PBEsol on HSE06 geometries gives Cr at the B position (Cr<sub>B</sub>) in cubic BN (charge +1, spin 1, about Td symmetry, nucleus: B with 4 N at 1.56 to 1.57 Å, 4.43 Å from the atom with the most spin, mean of 12 alike) an isotropic ¹¹B hyperfine coupling constant of -0.02 MHz, a b(¹¹B) (A∥ = a + 2b) of 0.27 MHz, a ¹¹B nuclear quadrupole coupling eQV_zz/h of 0.15 MHz and a site spin magnetisation (Voronoi-cell integration) of 0.000 electrons.